DFT results

Task: estimate the r²SCAN result for Th2Cu (I4/mcm).
Answer: CIELAB lightness L* 90, CIELAB a* (+ red, − green) 0.00, b* coordinate in CIELAB colour space 1 and CIE 1976 a,b chroma 1

Task: estimate the r²SCAN result for Y4Ni4Al (C2/m).
Answer: CIELAB lightness L* 80, CIELAB a* (+ red, − green) 0.00, b* coordinate in CIELAB colour space 2 and CIE 1976 a,b chroma 2

Task: estimate the r²SCAN result for SrPtAl9 (P63/mmc).
Answer: CIELAB lightness L* 85, CIELAB a* (+ red, − green) 2, b* coordinate in CIELAB colour space -2 and CIE 1976 a,b chroma 3

Q: What does r²SCAN give for Nb14RuPt (Cmmm)?
A: The CIELAB lightness L* is 84, the CIELAB a* (+ red, − green) is 0.00, the b* coordinate in CIELAB colour space is 5 and the CIE 1976 a,b chroma is 5.

Task: estimate the r²SCAN result for MgAg3Ga7 (P3m1).
Answer: CIELAB lightness L* 93, CIELAB a* (+ red, − green) -1, b* coordinate in CIELAB colour space 1 and CIE 1976 a,b chroma 1

Task: estimate the r²SCAN result for B2 ErZn.
Answer: CIELAB lightness L* 77, CIELAB a* (+ red, − green) -1, b* coordinate in CIELAB colour space 2 and CIE 1976 a,b chroma 2

Task: estimate the r²SCAN result for PrTl (Pm-3m).
Answer: CIELAB lightness L* 83, CIELAB a* (+ red, − green) -2, b* coordinate in CIELAB colour space 2 and CIE 1976 a,b chroma 3

Q: What does r²SCAN give for SrAuSn (P-6m2)?
A: The CIELAB lightness L* is 77, the CIELAB a* (+ red, − green) is 8, the b* coordinate in CIELAB colour space is 11 and the CIE 1976 a,b chroma is 14.

Task: estimate the r2SCAN+rVV10 result for BaPtAuBi2 (P21/m).
Answer: CIELAB lightness L* 74, CIELAB a* (+ red, − green) 1, b* coordinate in CIELAB colour space 0.00 and CIE 1976 a,b chroma 1

Q: What does r²SCAN give for CaMg4Pd2 (P42/mnm)?
A: The CIELAB lightness L* is 89, the CIELAB a* (+ red, − green) is -2, the b* coordinate in CIELAB colour space is 9 and the CIE 1976 a,b chroma is 9.

Q: What does r²SCAN give for Ti10Si3As3 (P-62m)?
A: The CIELAB lightness L* is 77, the CIELAB a* (+ red, − green) is -4, the b* coordinate in CIELAB colour space is 5 and the CIE 1976 a,b chroma is 6.

Task: estimate the r2SCAN+rVV10 result for Ba3Pt4Sb4 (Immm).
Answer: CIELAB lightness L* 73, CIELAB a* (+ red, − green) 6, b* coordinate in CIELAB colour space 7 and CIE 1976 a,b chroma 9

Q: What does r²SCAN give for La3Cu3Al8 (Immm)?
A: The CIELAB lightness L* is 82, the CIELAB a* (+ red, − green) is 1, the b* coordinate in CIELAB colour space is -2 and the CIE 1976 a,b chroma is 2.

Task: estimate the r²SCAN result for ZrTi5N4 (C2/m).
Answer: CIELAB lightness L* 78, CIELAB a* (+ red, − green) 1, b* coordinate in CIELAB colour space 3 and CIE 1976 a,b chroma 3

Q: What does r²SCAN give for Y3Zn3Ga8 (Immm)?
A: The CIELAB lightness L* is 82, the CIELAB a* (+ red, − green) is -1, the b* coordinate in CIELAB colour space is -1 and the CIE 1976 a,b chroma is 1.

Task: estimate the r²SCAN result for LaMg5Cu2 (Immm).
Answer: CIELAB lightness L* 88, CIELAB a* (+ red, − green) -2, b* coordinate in CIELAB colour space 11 and CIE 1976 a,b chroma 12

Q: What does r²SCAN give for Ho2Ni2Pb (Cmmm)?
A: The CIELAB lightness L* is 77, the CIELAB a* (+ red, − green) is 3, the b* coordinate in CIELAB colour space is -2 and the CIE 1976 a,b chroma is 3.

Q: What does r²SCAN give for Ti2Cu2Zn (I4/mmm)?
A: The CIELAB lightness L* is 83, the CIELAB a* (+ red, − green) is 0.00, the b* coordinate in CIELAB colour space is 4 and the CIE 1976 a,b chroma is 4.

Task: estimate the r²SCAN result for TiCrC (P-62m).
Answer: CIELAB lightness L* 79, CIELAB a* (+ red, − green) 0.00, b* coordinate in CIELAB colour space 4 and CIE 1976 a,b chroma 4

Task: estimate the r²SCAN result for Ca2Ir3AlSi4 (P-4m2).
Answer: CIELAB lightness L* 79, CIELAB a* (+ red, − green) 4, b* coordinate in CIELAB colour space 16 and CIE 1976 a,b chroma 16

Q: What does r²SCAN give for LaPdPt2Ga2 (P-3m1)?
A: The CIELAB lightness L* is 80, the CIELAB a* (+ red, − green) is 1, the b* coordinate in CIELAB colour space is 5 and the CIE 1976 a,b chroma is 6.

Q: What does r2SCAN+rVV10 give for SrLa2GeN (P4/mmm)?
A: The CIELAB lightness L* is 69, the CIELAB a* (+ red, − green) is 3, the b* coordinate in CIELAB colour space is -6 and the CIE 1976 a,b chroma is 7.

Q: What does r²SCAN give for Nb5Rh4Pt (P4/mmm)?
A: The CIELAB lightness L* is 84, the CIELAB a* (+ red, − green) is -2, the b* coordinate in CIELAB colour space is 3 and the CIE 1976 a,b chroma is 3.

Q: What does r²SCAN give for TiTaNi4 (P4/mmm)?
A: The CIELAB lightness L* is 77, the CIELAB a* (+ red, − green) is 0.00, the b* coordinate in CIELAB colour space is -9 and the CIE 1976 a,b chroma is 9.

Task: estimate the r²SCAN result for InTaS2 (P-6m2).
Answer: CIELAB lightness L* 66, CIELAB a* (+ red, − green) 6, b* coordinate in CIELAB colour space 6 and CIE 1976 a,b chroma 8

Q: What does r²SCAN give for Co2BeGe (Fm-3m)?
A: The CIELAB lightness L* is 76, the CIELAB a* (+ red, − green) is 0.00, the b* coordinate in CIELAB colour space is 2 and the CIE 1976 a,b chroma is 2.

Task: estimate the r²SCAN result for LaFeSiN (P4/nmm).
Answer: CIELAB lightness L* 68, CIELAB a* (+ red, − green) 1, b* coordinate in CIELAB colour space 1 and CIE 1976 a,b chroma 2

Task: estimate the r²SCAN result for Sc3Rh3Ge2As (P-62m).
Answer: CIELAB lightness L* 72, CIELAB a* (+ red, − green) 2, b* coordinate in CIELAB colour space -5 and CIE 1976 a,b chroma 5

Task: estimate the r²SCAN result for Y3NiIr (C2/m).
Answer: CIELAB lightness L* 78, CIELAB a* (+ red, − green) -1, b* coordinate in CIELAB colour space 2 and CIE 1976 a,b chroma 2

Q: What does r²SCAN give for Ru2TiGa (P4/mmm)?
A: The CIELAB lightness L* is 78, the CIELAB a* (+ red, − green) is -3, the b* coordinate in CIELAB colour space is -4 and the CIE 1976 a,b chroma is 5.

Task: estimate the r²SCAN result for Mg4In3Sn2 (P-1).
Answer: CIELAB lightness L* 93, CIELAB a* (+ red, − green) -1, b* coordinate in CIELAB colour space -1 and CIE 1976 a,b chroma 1

Task: estimate the r²SCAN result for Y2Ag4Al3 (Fmmm).
Answer: CIELAB lightness L* 80, CIELAB a* (+ red, − green) -2, b* coordinate in CIELAB colour space 1 and CIE 1976 a,b chroma 2